First-principles data

Within r2SCAN meta-GGA, an O atom (bonded to 2 In and 1 Zn; to 2 In, 1 Ga and 1 Zn without the defect; 3.63 Å from the defect) at an O vacancy holding one H (charge -1; as H on metal; the missing O was bonded to 2 Ga and 1 Zn; nearest metals Zn at 1.5 Å, Ga at 1.7 Å, Ga at 2.1 Å, In at 3.3 Å and In at 3.8 Å) in amorphous InGaZnO4 of low density (5.24 g/cm³) (remark: not checked against measurements; a learned potential made the glass; metals trap two of the electrons, and in HSE06 such forms are almost never as stable as charge +1; without the cell's charged background, about 0.2 eV higher per unit of positive charge; with the core hole its sign may differ) is found to have an O 1s XPS binding energy shift (initial-state approximation) referenced to the mean of all O sites in the defect-free film of -0.71 eV and a ΔE$_B$(O 1s, initial state) with respect to the same site in the defect-free cell of -0.73 eV.

Within r2SCAN meta-GGA, an O atom (bonded to 2 In and 1 Zn; 3.10 Å from the defect) at an O vacancy (charge +2; the missing O was bonded to 4 Zn; nearest metals Zn at 2.4 Å, Zn at 2.5 Å, Zn at 2.6 Å, Zn at 2.6 Å and Zn at 3.3 Å) in non-crystalline In-Zn oxide of metal composition In:Zn = 1:3 (remark: not checked against measurements; a learned potential made the glass; includes a lasting rearrangement of the glass; without the cell's charged background, about 0.2 eV higher per unit of positive charge; with the core hole its sign may differ) is found to have an O 1s XPS binding energy shift (initial-state approximation) referenced to the mean of all O sites in the defect-free film of 0.34 eV and a ΔE$_B$(O 1s, initial state) with respect to the same site in the defect-free cell of 0.64 eV.